Calculated properties

interstitial Ir in amorphous InGaZnO₄, mean over cells' lowest sites; DD-PBE0 on r²SCAN geometries (remark: not checked against measurements; a learned potential made the glass; charge or spin leaves the guest in some cells; an electronic state is unsure; a charge between them is left out, as it didn't stay on the guest); trap level E_t − E_v (+3/-1): 2.92 eV
Al7BN8 in Cm, Fe on Al's site, an ordered alloy, on the 4b site with 4 N neighbours at a mean 1.90 Å; r²SCAN with HSE06 band edges (remark: less sure for a partly filled d or f shell; a charge may not be stable; the host's gap may be too narrow; this method missed its lab check); trap level E_t − E_v (+2/+1): 1.02 eV; trap depth E_c − E_t (+2/+1): 4.06 eV; trap level E_t − E_v (+1/0): 1.08 eV; donor ionization energy (+1/0): 4.01 eV
an extra Ca atom in phosphosilicate glass with one P to eight Si, mean over cells' lowest sites; r²SCAN+rVV10 on r²SCAN geometries (remark: not checked against measurements; the glass is a bond-switching model); trap level E_t − E_v (+2/0): 2.73 eV
β-silicon carbide, point defect Sc(Si), in its lowest form at each charge; DD-r²SCAN (remark: not checked against measurements); acceptor ionization energy (0/-1): 0.75 eV; dε(0/-1)/dP, referenced to the VBM: 4 meV/GPa; pressure dependence of the (0/-1) level depth below E_C, d(E_C − E_T)/dP: -6 meV/GPa; vs lab value: SiC (6H, P63mc): defect level above the valence band = 0.24 eV (for Sc, acceptor, first of two levels, thermal ionisation energy)
HZO in P2₁, #4, point defect Be(Hf), an ordered alloy; r²SCAN with HSE06 band edges (remark: the host's gap may be too narrow; the carriers probably lie mostly on the host's atoms); trap level E_t − E_v (0/-2): 1.48 eV; trap depth E_c − E_t (0/-2): 4.23 eV
wurtzite aluminum nitride in P6₃mc, #186, point defect Na(Al), net spin 2 μB at charge 0 and 1 μB at charge -1, in a metastable form at charge -1; r2SCAN meta-GGA (remark: this method missed its lab check); acceptor ionization energy (0/-1): 0.95 eV; trap depth E_c − E_t (0/-1): 3.96 eV
monoclinic hafnium dioxide in P2₁/c, #14, (W(Hf)–V(O)) defect complex, on the O site with 4 Hf neighbours at a mean 2.20 Å, net spin 1 μB at charge +1 and 2 μB at charge 0; HISS (remark: this method missed its lab check); trap level E_t − E_v (+1/0): 4.24 eV; donor ionization energy (+1/0): 2.33 eV
monoclinic arsenic(III) selenide in P2₁/c, #14, point defect Nb(As), on the 4e site with 3 Se neighbours at a mean 2.43 Å; r²SCAN+rVV10 with HSE06 band edges (remark: less sure for a partly filled d or f shell); trap level E_t − E_v (+2/+1): 0.52 eV; trap depth E_c − E_t (+2/+1): 1.48 eV; trap level E_t − E_v (+1/0): 0.88 eV; donor ionization energy (+1/0): 1.11 eV
Al₂SbAs in P4̄m2, #115, point defect Moᵢ, an ordered alloy; DD-RSH-CAM (remark: a lower state may be missing; spin-orbit coupling matters here, and is left out; less sure for a partly filled d or f shell; this method missed its lab check); trap level E_t − E_v (+1/0): 0.91 eV; donor ionization energy (+1/0): 0.51 eV
rhombohedral lanthanum aluminum oxide, point defect Nᵢ; DD-RSH-CAM (remark: a lower state may be missing; r2SCAN misplaces the host's 4f levels; the host's gap may be too wide; this method missed its lab check); trap level E_t − E_v (+3/+2): 2.00 eV; trap depth E_c − E_t (+3/+2): 4.42 eV; trap level E_t − E_v (+2/0): 2.55 eV; trap depth E_c − E_t (+2/0): 3.87 eV; acceptor ionization energy (0/-1): 3.52 eV; trap depth E_c − E_t (0/-1): 2.89 eV
Ga₇AlAs₈ in F4̄3m, #216, point defect Ruᵢ, an ordered alloy; G0W0 from r²SCAN + r²SCAN relaxation energies (remark: a lower state may be missing; spin-orbit coupling matters here, and is left out; less sure for a partly filled d or f shell; a charge may not be stable; not converged with the cell's size; not checked against measurements); trap level E_t − E_v (+2/+1): 0.42 eV
carbon in Fd3̄m, #227, (Al(C)–V(C)) defect complex, net spin 0 μB at charge +1 and 1 μB at charge 0; HSE06 hybrid DFT; trap level E_t − E_v (+1/0): 0.67 eV; donor ionization energy (+1/0): 4.62 eV
MgAl2O4 spinel in Fd-3m, Ce on Mg's site; G0W0 from r²SCAN + r²SCAN relaxation energies (remark: less sure for a partly filled d or f shell; the host's gap may be too narrow; a doubtful quasiparticle; not converged with the cell's size; not checked against measurements); trap level E_t − E_v (+2/+1): 3.03 eV
β-gallia, (Ca(Ga)–Mg(Ga)) defect complex, in its lowest form at each charge; HSE06 hybrid DFT (remark: the pair may not be bound; its two charges lie on unlike sites or axes; not checked against measurements); acceptor ionization energy (0/-1): 1.04 eV; dε(0/-1)/dP, referenced to the VBM: 4 meV/GPa; pressure dependence of the (0/-1) level depth below E_C, d(E_C − E_T)/dP: 43 meV/GPa
alpha-GeSe in Pnma, Pt on Ge's site; HSE06 hybrid DFT (remark: spin-orbit coupling matters here, and is left out; less sure for a partly filled d or f shell); trap level E_t − E_v (0/-2): 0.87 eV; trap depth E_c − E_t (0/-2): 0.50 eV
LiNbO3-type lithium tantalate, point defect Nb(Ta); G0W0 from r²SCAN + r²SCAN relaxation energies (remark: less sure for a partly filled d or f shell; the host's gap is unsure; not converged with the cell's size; not checked against measurements); acceptor ionization energy (0/-1): 5.24 eV